DFT results

[r2SCAN+rVV10] CsInCl4 [I41/a]: average volume per atom = 34.5 Å³/atom
[r2SCAN+rVV10] BaAlAs2 [Immm]: average volume per atom = 26.6 Å³/atom